DFT results

Task: estimate the PBEsol ΔSCF on r2SCAN+rVV10 geometries result for a surface O atom (bonded to Si, and to Mo of the adsorbate; 0.4 Å below the adsorbate-free surface's top heavy atom) beside the adsorbed product of the step O-MoCl4* + H2S → O-MoCl3(SH)* + HCl (earlier: MoCl5 binds at O-H and loses Cl as HCl) on α-cristobalite SiO₂(101) surface with 4.9 single silanol groups per nm² (adsorbed at an areal density of 0.61/nm²) (remark: its lab check passed, but had no case like this; the product may have lower forms).
Answer: oxygen 1s ionisation energy referred to the adsorbate-free surface's vacuum level after calibration against a single measured line 538.20 eV and O 1s chemical shift referenced to the substrate's own O 1s line 0.26 eV